Computed values

crystal	symmetry	system	theory	remark	result
Zr3PtPdNiCd3	P-62m	-	PBEsol	-	calculated band gap 0.00 eV
Hf8In	I4/mmm	-	r2SCAN	-	DOS near EF (about ±0.2 eV) 0.868 states/eV per atom
rubidium lead triiodide	R-3c	-	PBEsol	without LO-TO splitting	highest Γ-point phonon frequency 115 cm⁻¹
LiVPb2O6	R3	-	LDA	-	calculated band gap 0.29 eV
HfCuZn	P-62m	-	SevenNet-0 (machine-learned potential)	-	mean atomic volume 16.0 Å³/atom
Pb6SnSSe6	R3m	-	PBEsol	-	formation energy -0.53 eV atom⁻¹
LaY2Co4Ga2	C2/m	-	PBEsol	-	degree of spin polarisation around EF -9.55 %; largest local magnetic moment (spin contribution) 0.480 μB
ULa2O6	P-3m1	-	PBEsol	-	electron effective mass 4.62 m_0
GeSi5	P-3m1	-2% uniaxial deformation along [0001]	r2SCAN	-	reciprocal of the direction-averaged inverse hole effective mass 0.213 m_0; energy relative to the unstrained structure 5.030 meV/atom; tension-positive uniaxial stress -3.875 GPa
MgSn4Se5	I4/m	-	MACE-MPA-0 (machine-learned potential)	-	formation energy -0.57 eV atom⁻¹
GeSi13	Cm	+1.6% uniaxial strain along [010]	LAK	-	reciprocal of the direction-averaged inverse hole effective mass 0.230 m_0
C4F6	R-3m	under biaxial strain of +1% in the (0001) plane	rVV10	-	mean atomic volume 13.6 Å³/atom
HgPb3S3Se	R3m	-	r2SCAN	-	mean atomic volume 25.8 Å³/atom
Bi2SeO6	Ccce	-	HSE06	-	calculated smallest valence-to-conduction band gap at the same k-point 3.440 eV; median optical transition energy 7.742 eV
Zr2PtNi3In2	P-4m2	-	LAK	-	DOS near EF (about ±0.2 eV) 0.694 states/eV per atom
NiVO4	C2/m	+1.5% uniaxial deformation along [010]	MACE-MPA-0 (machine-learned potential)	-	energy relative to the unstrained structure 1.596 meV/atom; tension-positive uniaxial stress 2.883 GPa
sulphur	P21/c	under uniaxial strain of -3.6% in the [001] direction, other dimensions fixed	HSE06+D3	-	⟨dNN⟩ 2.034 Å; minimum distance from S to its nearest neighbors 2.030 Å; largest S–ligand distance in the first coordination shell 2.053 Å
GaAl4As2Sb3	I-4m2	under biaxial strain of -1% in the (001) plane	HSE06	-	mean atomic volume 26.4 Å³/atom
Sc4Rh8Zn2AlGa	I4/mmm	-	PBEsol	-	formation energy -0.91 eV atom⁻¹
Zr3VC2P2	P-3m1	-	PBEsol	without LO-TO splitting	highest Γ-point phonon frequency 559 cm⁻¹
K2PdS2	Cmc21	-	r2SCAN	-	Voigt–Reuss–Hill shear modulus 14.89 GPa; Young's modulus (Voigt–Reuss–Hill average) 39.42 GPa; Poisson's ratio (Hill) 0.324; vL (polycrystal) 4.149 km/s; aggregate shear-wave velocity VS 2.119 km/s
Sr2BiTaO6	Fm-3m	-	PBEsol	-	minimum optical phonon frequency ω_min at the Γ point (imaginary modes negative) -206.2 cm⁻¹
CaFe2B2	I4/mmm	under 2 GPa pressure	r2SCAN	-	mean atomic volume 12.8 Å³/atom
LuCu2Si	Cmcm	under biaxial strain of +2% in the (100) plane	r2SCAN	-	largest Lu–ligand distance in the first coordination shell 3.170 Å; relative change in the (100) interplanar spacing -1.572 %